Computed values

Formula & Space group & Case & Theory & Remark & Orientation-averaged phonon thermal conductivity at 300 K from r²SCAN Boltzmann transport calculations [W/m-K] \\
\hline
Pa2HfSiN2 & I4_1/amd, #141 & temperature: 300 & Boltzmann equation in r²SCAN & without scattering by electrons; metallic, and in good metals electrons carry most of the heat; the lattice part leaves out scattering by electrons, so may be too high & 39.80 \\